Relaxed structures from a DFT study of the aqueous cleavage of the Si-O bond of Si(OH)2F-OH by H3PO4; 3 further explicit waters

They can include metastable forms and fragments. Learned potentials proposed many of the starting structures.

An intermediate (1 F, 12 H, 10 O, 1 P and 1 Si atoms, singlet), relaxed in B3LYP-D4 in a continuum of water:
25
pbc="F F F"
O 2.176 1.033 -0.911
Si 0.68 0.457 -1.397
O 0.517 -1.132 -1.886
F 0.925 0.997 -3.001
O -0.678 1.433 -1.226
O 0.409 -0.131 0.3
P -0.245 0.312 1.602
O -1.263 1.46 1.268
O 0.793 0.807 2.634
O -0.981 -0.832 2.318
O -1.408 -2.908 -1.092
O 2.772 1.935 1.566
O -2.735 -2.039 1.044
H 2.684 1.453 -1.621
H 0.627 -1.257 -2.841
H -0.882 2.016 -1.972
H -0.952 -3.738 -0.884
H -1.229 1.658 0.278
H 1.616 1.321 2.238
H -2.271 -2.365 0.217
H -0.691 -2.274 -1.339
H 2.705 2.903 1.572
H 2.625 1.661 0.622
H -1.757 -1.324 1.776
H -3.437 -1.443 0.738
